1. LaPt3 [Pm-3m]: r2SCAN density 16.07 g/cm³, energy above competing phases 141 meV/atom, cohesive energy 6.13 eV/atom, states at Fermi level 0.58 per eV per atom
2. MgV3Si2O8 [R-3m]: r2SCAN density 4.40 g/cm³, energy above competing phases 16 meV/atom, cohesive energy 6.13 eV/atom
3. Be5Zn7AsP7 [P-4m2]: r2SCAN density 4.04 g/cm³, energy above competing phases 39 meV/atom, cohesive energy 3.05 eV/atom
4. DyFeRuSiC [Amm2]: r2SCAN density 8.38 g/cm³, energy above competing phases 39 meV/atom, states at Fermi level 0.33 per eV per atom
5. Hf3Zr3Os2 [P4/mmm]: r2SCAN density 12.35 g/cm³, energy above competing phases 44 meV/atom, cohesive energy 6.90 eV/atom, states at Fermi level 0.68 per eV per atom
6. tellurium trioxide [Pnma]: r²SCAN+rVV10 density 6.26 g/cm³, energy above competing phases 20 meV/atom, cohesive energy 3.76 eV/atom [measured: TeO3 (R-3c): density 5.1 g/cm³]
7. Cr23C6-type Co23B6: r2SCAN density 8.45 g/cm³, energy above competing phases 34 meV/atom, cohesive energy 5.11 eV/atom, states at Fermi level 0.78 per eV per atom
8. Ta4CN [P21/c]: r²SCAN+rVV10 density 15.47 g/cm³, energy above competing phases 26 meV/atom, cohesive energy 8.53 eV/atom, states at Fermi level 0.33 per eV per atom
9. NbW9 [Cmmm]: r2SCAN density 18.05 g/cm³, energy above competing phases 5 meV/atom, cohesive energy 7.84 eV/atom, states at Fermi level 0.37 per eV per atom
10. FeTi2O5F [I41md]: r²SCAN+U density 3.95 g/cm³, energy above competing phases 55 meV/atom
11. CaRh2O4 [Pnma]: r2SCAN density 6.79 g/cm³, energy above competing phases -45 meV/atom, cohesive energy 5.14 eV/atom
12. LaBN2 [R-3c]: r2SCAN density 5.66 g/cm³, energy above competing phases 16 meV/atom, cohesive energy 6.47 eV/atom